Computed values

Crystal & Case & Theory & Breaking C-H bond distance at the TS [Å] & TS imaginary mode frequency with a frozen slab (absolute value) [cm⁻¹] & q$_{Bader}$(ads) at the TS [e] & ΔZPE‡ (forward) [eV] \\
\hline
reaction dmpd* → CH3C(CH2)CC(CH2)CH3* + H* on Ru(10-11) & dmpd: 2,4-dimethylpentadienyl & rev-vdW-DF2 & 1.63 & 804 & -0.72 & -0.12 \\